- Si(100)-(2×1), with one H on each dimer atom, etch step (*O)(*Si)(*SiH)SiF + HF(g) → (*O)(*SiH)SiF2 + *SiH (HF breaking the Si-Si back bond; O inserted in one of its back bonds), 1.18 nm² cell: rev-vdW-DF2//r²SCAN+rVV10 (remark: r2SCAN+rVV10 missed its lab check on barriers) intrinsic barrier from the adsorbed state 1.57 eV, E_TS − E_separated reactants 1.20 eV, reverse reaction barrier 2.58 eV
- amorphous SiO2 with 4.1 OH per nm², reaction O-H* + Mo(cht)(CO)3 → O-Mo(CO)3(cht·H)* (Mo(cht)(CO)3 = tricarbonyl(cycloheptatriene)molybdenum), 1.45 nm² cell: optB88-vdW//r²SCAN+rVV10 (remark: r2SCAN+rVV10 missed its lab check on barriers; a lower path may exist; one patch of a glass that a learned potential made; the slab has a lower form) transition-state energy relative to the adsorbed state 1.13 eV, energy of the transition state with respect to the separated reactants -0.26 eV